DFT results

* splitting of surface-bound CH₄ into surface-bound CH₃ and one hydrogen adatom on the silicon/titanium-terminated (131) face of C54 TiSi₂ (a-axis shortest, c-axis longest): RPBE//rev-vdW-DF2 (remark: not checked against measurements) reaction energy relative to isolated adsorbed species, without coadsorbate interactions 0.51 eV